First-principles data

Formula & Case & Method & Remark & Broken back-bond count per simulation cell \\
\hline
initially bare amorphous HfO$_{2}$ slab with 5.0 O/nm² removed and 2 Br added in place of each & A = 1.20 nm² per surface cell & r2SCAN+rVV10 & a rebuilt layer, which a real surface needn't reach; one patch of a glass that a learned potential made & 4 \\